Simulation summary

Q: What does r²SCAN+rVV10 give for Sb2Se2S (space group R3m)?
A: The volume is 26.2 Å³/atom.

Q: What does MACE-MPA-0 (machine-learned potential) give for BeHgCuS3 (space group Imm2)?
A: The bulk modulus is 66 GPa.

Q: What does PBE0-1/3 give for C16H11ClO (space group P1)?
A: The computed smallest direct gap is 4.329 eV.

Task: estimate the DFT-PBEsol result for NaCu2VTe4 (space group P-42m).
Answer: mean electron mass 1.67 m_e

Q: What does MS-B86bl give for Ti3Si (space group Pm-3n)?
A: The energy of formation is -0.42 eV/atom.

Task: estimate the r²SCAN+SOC result for ScMnRuGe2 (space group I-4m2).
Answer: density of states within about 0.2 eV of the Fermi level 0.359 states/eV per atom, largest spin moment on one atom 3.215 μB and largest orbital moment on one atom, in size 0.023 μB

Task: estimate the DFT-PBEsol result for Mg2HfAu2Ga2 (space group R-3m).
Answer: computed band gap 0.00 eV

Task: estimate the DFT (r2SCAN) result for CsLaCdS3 (space group Cmcm).
Answer: energy of formation -1.73 eV/atom